## lithium technetium iodide (Li₂TcI₆) (space group R3̄, No. 148)
r2SCAN+rVV10 results
me*: 3.10 mₑ

## RbCmW₂O₈ (space group C2/c, No. 15)
r²SCAN results
electron effective mass along a direction 20° from [100]: 2.5 mₑ
electron effective mass at 20° from c*: 3.3 mₑ
electron m* (∥ b): 32 mₑ

## TlMnGaF6 (space group P312)
r2SCAN+U results
volume: 16.8 Å³ per atom

## EuZnPH (space group P63mc)
r²SCAN results
free-carrier plasma frequency: 1.03 eV
vF,rms: 2.09 ×10⁵ m/s
product of electrical resistivity ρ and carrier mean free path λ: 117 ×10⁻¹⁶ Ω m²
minimum unscreened plasma frequency: 1.02 eV
maximum Drude plasma frequency: 1.04 eV
resistivity–mean free path product along the best axis: 113 ×10⁻¹⁶ Ω m²